We ran r2SCAN on a neutral vacant Sb site in CaHSbZn (space group P3m1, No. 156) (vs. pure elements, 36 atoms/cell) (remark: doubtful) and found that its energy of formation is 2.84 eV.